MgPt2In in P4/mmm, no. 123, Zn_In center, substituted fraction x = 1/8
functional: r2SCAN
energy of substitution: -0.20 eV

trimagnesium dinitride in Ia-3, no. 206, Na_Mg center, substituted fraction x = 1/24
functional: HSE06
remark: doubtful: it includes the strain energy of another functional's geometry
energy of substitution: 3.72 eV

NiCu3O6 in Cmmm, no. 65, Cl_O center (4-fold site), substituted fraction x = 1/18
functional: r2SCAN
energy of substitution: 1.03 eV

FePt5 in C2/m, Co substituting for Pt (site 2 of 3), 1 in 40
functional: PBEsol
remark: doubtful: the cells may be in different spin or electronic states, so their differences needn't come from the stated change
energy of substitution: 0.36 eV

Ru4Rh5 in I4/mmm, no. 139, Pd_Rh center (next to 8 Rh and 4 Ru), substituted fraction x = 1/15
functional: PBEsol
energy of substitution: 0.19 eV

Ba2ZrSnO6 in I4/mmm, no. 139, S_O center, substituted fraction x = 1/18
functional: mBEEF
remark: doubtful: it includes the strain energy of another functional's geometry
energy of substitution: 3.88 eV

Nb3Co8Pt in P3m1, Ta substituting for Nb (next to 12 Co, 1 Nb and 3 Pt), 1 in 9
functional: r2SCAN
remark: not the ground state; doubtful
energy of substitution: -0.12 eV

cobalt monoselenide, Te_Se center in a sheet, substituted fraction x = 1/18
functional: HSE06
remark: doubtful: the cells may differ in a second way, such as a distortion that only some of them made, so their differences needn't come from the stated change
energy of substitution: 0.19 eV

anti-Th3P4-type Y4Sb3, In_Sb center, substituted fraction x = 1/12
functional: r2SCAN
energy of substitution: 1.41 eV

scandium sesquisulfide in Fddd, no. 70, Nb_Sc center (site 1 of 2), substituted fraction x = 1/16
functional: r2SCAN+D3(BJ)
remark: doubtful: it includes the strain energy of another functional's geometry
energy of substitution: 3.08 eV

TiPt2S5Se in P3m1, no. 156, Sb_Se center, substituted fraction x = 1/4
functional: rev-vdW-DF2
remark: doubtful: it includes the strain energy of another functional's geometry
energy of substitution: 1.62 eV

LaAuO in P4/nmm, no. 129, Ni_Au center, substituted fraction x = 1/16
functional: SOGGA
remark: doubtful: it includes the strain energy of another functional's geometry
energy of substitution: 1.61 eV

A15 V3Ir, Au_Ir center, substituted fraction x = 1/8
functional: PET-OMat-S (machine-learned potential)
energy of substitution: 1.66 eV

enargite-type Cu3SbS4, As_Sb center, substituted fraction x = 1/4
functional: OFR2
remark: doubtful: it includes the strain energy of another functional's geometry
energy of substitution: 0.21 eV

Mg7Sb in P-6m2, Cd substituting for Mg (site 2 of 3), 1 in 42
functional: PBEsol
remark: doubtful
energy of substitution: -0.22 eV

thallium monotelluride in C2/c, no. 15, Bi_Tl center, substituted fraction x = 1/16
functional: PBEsol
remark: doubtful: the k-mesh, or the interpolation on it, may be too coarse
energy of substitution: 0.46 eV

Ca2NbNi3As4 in C222, no. 21, Sc_Ca center, substituted fraction x = 1/6
functional: r2SCAN
energy of substitution: 0.42 eV

Co5Al6 in C2/m, no. 12, Fe_Co center (14-fold site), substituted fraction x = 1/15
functional: SOGGA
energy of substitution: 0.41 eV

Sr7Ag3 in P6_3mc, no. 186, Au_Ag center, substituted fraction x = 1/12
functional: r2SCAN+SOC
remark: doubtful: it includes the strain energy of another functional's geometry
energy of substitution: -1.21 eV

Y3Ag3Al8 in C2/m, no. 12, Ge_Al center (5-fold site), substituted fraction x = 1/16
functional: LDA
remark: doubtful: it includes the strain energy of another functional's geometry
energy of substitution: 0.02 eV

LiCa2NSe in P4/mmm, Ge substituting for N, 1 in 8
functional: HSE06
energy of substitution: 4.08 eV

silver aluminium telluride in I-42d, no. 122, In_Ag center, substituted fraction x = 1/8
functional: HSE06
energy of substitution: 1.44 eV

Hg3SeTe2 in P3m1, no. 156, Sb_Te center (site 3 of 4), substituted fraction x = 1/16
functional: r2SCAN
energy of substitution: 0.92 eV

LaScCu4 in Cmmm, no. 65, Ni_Cu center, substituted fraction x = 1/16
functional: optB88-vdW
remark: doubtful: it includes the strain energy of another functional's geometry
energy of substitution: -0.27 eV